Calculated properties

When the reaction O-[C6H11]* + Hf(NMe2)4 → O-Hf(NMe2)3* + [C6H11]NMe2 (Hf(NMe2)4 = tetrakis(dimethylamido)hafnium) at a full inhibitor layer of 3-hexyne (bound by hexyne + H* → C6H11*; 3.1 per nm²), less one molecule per cell, on TiN(111) with θ(O) = 1 at the next N sites and θ(H) = 1/3 on top of the O (slab cell with a surface area of 1.62 nm²) is calculated with optB88-vdW//r2SCAN+rVV10 (remark: not checked against measurements; a surface atom is drawn up, over an unknown barrier; from a constrained structure, not a true saddle; other bonds change too), the transition-state level, with the zero of energy at the separated reactants is 2.46 eV and the reaction barrier from the adsorbed state is 3.29 eV.
When MoCl5 adsorbed on a full inhibitor layer of benzoic acid (bound by PhCOOH + OH* → C7H5O2* + H2O; 3.4 per nm²) on a-SiO2 with a surface OH coverage of 4.1 per nm² (slab cell with a surface area of 1.45 nm²) is calculated with transition-state theory on r2SCAN+rVV10 (remark: not checked against measurements; one patch of a glass that a learned potential made; the slab has a lower form; with estimated vibrations), the Arrhenius activation energy Ea,des for desorption of the intact molecule, T = 400 °C is 0.57 eV, the log10 of the pre-exponential factor for molecular desorption in s⁻¹ at 400 °C is 16.5, the log10 of the rate coefficient for molecular desorption in s⁻¹ at 250 °C is 11.0, the log10 of the rate coefficient for molecular desorption in s⁻¹ at 400 °C is 12.3 and the log10 of the rate coefficient for molecular desorption in s⁻¹ at 550 °C is 13.0.
We ran transition-state theory on rev-vdW-DF2//r2SCAN+rVV10 on the reaction HfCl4 → HfCl3* + Cl* at a full inhibitor layer of butanethiol (bound by BuSH → C4H9S* + ½ H2; 5.7 per nm²) on Ru(0001), with a quarter layer of O in hcp hollows (2×2) (1.76 nm² cell, gas at 10 Pa) (remark: not checked against measurements; the inhibitors move aside, over an unknown barrier; the top may be a constrained point on the way into the layer; with estimated vibrations) and found that its log10 of the first-order rate constant for reaction of the adsorbed species, in s⁻¹, at 250 °C is -13.1.
When the reaction C3H4F3S* → C3H4F3* + S* at a full inhibitor layer of CF3C2H4SH (bound by CF3C2H4SH → C3H4SF3* + ½ H2; 6.1 per nm²) on bare (110) face of tungsten (slab cell with a surface area of 1.48 nm²) is calculated with transition-state theory on r2SCAN+rVV10 (remark: this method missed its lab check on layers' densities and losses; the products may lie far above their lowest places; the top and products are at different molecules of the layer; with estimated vibrations), the log10(k_rev/s⁻¹) at 250 °C is 3.8.
When HfCl4 adsorbed on a full inhibitor layer of HCOOH (bound by HCOOH + OH* → CHO2* + H2O; 6.7 per nm²) on a-HfO2 with a surface OH coverage of 6.7 per nm² (slab cell with a surface area of 1.19 nm²) is calculated with transition-state theory on HSE06-D3(BJ)//r2SCAN+rVV10 (remark: not checked against measurements; one patch of a glass that a learned potential made; with estimated vibrations), the Arrhenius activation energy Ea,des for desorption of the intact molecule, T = 250 °C is 1.23 eV, the log10 of the rate coefficient for molecular desorption in s⁻¹ at 150 °C is 4.0, the log10 of the rate coefficient for molecular desorption in s⁻¹ at 250 °C is 6.8 and the log10 of the rate coefficient for molecular desorption in s⁻¹ at 350 °C is 8.7.
We ran rev-vdW-DF2//r2SCAN+rVV10 on the reaction Ru(tmm)(CO)3 → Ru(tmm)(CO)2* + CO* (Ru(tmm)(CO)3 = tricarbonyl(trimethylenemethane)ruthenium) at a full inhibitor layer of 1-hexene (bound by BuCHCH2 → C6H11* + ½ H2; 2.7 per nm²), less one molecule per cell, on bare (111) face of copper (slab cell with a surface area of 1.48 nm²) (remark: not checked against measurements; the inhibitors move aside, over an unknown barrier) and found that its final-state energy with products adsorbed, relative to reactants at infinite separation is -1.08 eV.
We ran transition-state theory on optB88-vdW//r2SCAN+rVV10 on the reaction butanal → C4H7O* + H* (by C-H scission, on the surface's metal atoms) on distorted bare cubic TaN(100) surface (1.54 nm² periodic slab, gas held at 10 Pa) (remark: r2SCAN+rVV10 missed its lab check on sticking probabilities; a bond of the adsorbed molecule is much longer than in the gas; a lower path may exist; a structure isn't fully relaxed; its electronic state is in doubt; the ideal slab's distortion is peculiar to this cell; with estimated vibrations) and found that its Arrhenius activation energy referenced to the adsorbed state at 250 °C is 1.18 eV and its log10 of the first-order rate constant for reaction of the adsorbed species, in s⁻¹, at 250 °C is 3.0.
When the reaction Mo(CO)6 → Mo(CO)5* + CO at a full inhibitor layer of octylphosphonic acid (bound by OctPO3H2 → OctPO3H2*; 4.5 per nm²) on a-Al2O3 with a surface OH coverage of 7.2 per nm² (1.11 nm² periodic slab, gas held at 10 Pa) is calculated with transition-state theory on rev-vdW-DF2//r2SCAN+rVV10 (remark: not checked against measurements; a structure isn't fully relaxed; from a constrained structure, not a true saddle; one patch of a glass that a learned potential made; the final products' energy is unknown; the reference layer relaxed to a lower form; the slab has a lower form; with estimated vibrations), the log10 of the net rate per site in s⁻¹ at 150 °C, for this reaction in the absence of competing ones is -79.6, the log10 of the net rate per site in s⁻¹ at 250 °C, for this reaction in the absence of competing ones is -64.5 and the log10 of the net rate per site in s⁻¹ at 350 °C, for this reaction in the absence of competing ones is -54.2.